Calculated properties

Crystal	Symmetry	Case	Method	Remark	Volume [Å³ per atom]
CrC	Fm-3m	+1.6% biaxial strain in the (110) plane	DFT-LDA	doubtful	8
Ta2NbIr	Fm-3m	-	r2SCAN meta-GGA	-	17